Simulation summary

LuBi(BO3)2 (space group R-3) by r2SCAN meta-GGA → V/N 12.2 Å^3/atom
Ge₈Hf₅Sc₄Se₂₄ (space group #8) by r²SCAN+D4 → E_exfol 32.4 meV Å⁻², exfoliation energy per unit area without the van der Waals term 20.5 meV Å⁻²